Simulation summary

compound; space group; functional; result
RuIr; #12; r2SCAN+SOC; DOS within ~0.4 eV of EF 0.936 states/eV per atom
ZrLuYP3; #63; DFT-HSE06; "DOS within ~0.4 eV of EF 0.220 states/eV per atom; maximum zone-centre phonon frequency ω_max of the modelled cell 338.5 cm⁻¹; enthalpy of mixing ΔH_mix from the I4/mmm end members Y2ZrP3 and Lu2ZrP3 2.386 meV per atom"
Mo4Nb7Ta; #139; DFT-r2SCAN; "DOS within ~0.4 eV of EF 0.934 states/eV per atom; maximum zone-centre phonon frequency ω_max of the modelled cell 248.3 cm⁻¹; enthalpy of mixing ΔH_mix from the P4/mmm end members Ta2Mo and Nb2Mo 5.052 meV per atom"
Ti6W3Ni2Pd; Immm; DFT-r2SCAN; "DOS within ~0.4 eV of EF 0.592 states/eV per atom; maximum zone-centre phonon frequency ω_max of the modelled cell 307.5 cm⁻¹; enthalpy of mixing ΔH_mix from the Fm-3m end members Ti2WNi and Ti2WPd 1.883 meV per atom"